First-principles data

With GFN1-xTB (tight binding), we obtain for ordered Sn0.1Ge0.1Si0.8 (space group P1, #1) a calculated max. energy gap near EF of 0.267 eV and a calculated electronic gap between occupied and empty levels of 0.267 eV.